{"formula": "MgCdCl4", "case": "neutral Cl vacancy (next to 1 Cd and 2 Mg) in a sheet, 24 atoms per supercell", "xc": "vdW-DF2", "remark": "doubtful", "E_vac − E_F [eV]": 5.14}
{"formula": "Li4BaN2", "sg": "I41/amd, tetragonal", "xc": "GGA-PBE", "minimum optical phonon frequency ω_min at the Γ point (imaginary modes negative) [cm^-1]": 55.77}
{"formula": "Ni3Cu", "sg": "I4/mmm, tetragonal", "xc": "GGA-PBE", "density of states N(E) averaged over approximately E_F ± 0.2 eV [states/eV per atom]": 1.247, "mean Fermi velocity ⟨v_F⟩ [10⁵ m/s]": 2.113, "spin polarization near E_F [%]": -68.40, "maximum site-projected spin moment [μ_B]": 0.557}
{"formula": "beta-tin-type InSb", "sg": "I-4m2", "case": "(100) surface, 14.5 Å film", "xc": "PBE+D3(BJ)", "remark": "doubtful: it includes the strain energy of another functional's geometry", "surface formation energy [J/m^2]": 0.58}
{"formula": "Cd2PCl", "sg": "P3m1, trigonal", "case": "2D form, 1-layer-thick film", "xc": "SevenNet-0+D3(BJ) (machine-learned potential)", "cleaving energy [J/m^2]": 0.24}
{"formula": "V3Al", "sg": "Pm-3n", "case": "Zn substituting for Al, 1 in 8", "xc": "TPSS", "remark": "doubtful", "density of states N(E) averaged over approximately E_F ± 0.4 eV [states/eV per atom]": 1.421, "spin polarization near E_F [%]": -3.19, "M_tot per cell [μ_B]": 5.651}
{"formula": "Ga2AlN3", "sg": "I-4m2", "case": "S substituting for N (next to 4 Ga), 1 in 15", "xc": "GGA-PBEsol", "remark": "doubtful: the moment doesn't fit the electron count, so bands are partly filled on this k-mesh", "M_tot per cell [μ_B]": 0.713, "maximum site-projected spin moment [μ_B]": 0.019}
{"formula": "MgZnSe2", "sg": "R3m, rhombohedral", "case": "Ag dopant on a Zn site, site fraction 1/7", "xc": "PBE+D3(BJ)", "remark": "doubtful: it includes the strain energy of another functional's geometry", "substitutional energy [eV]": 2.15}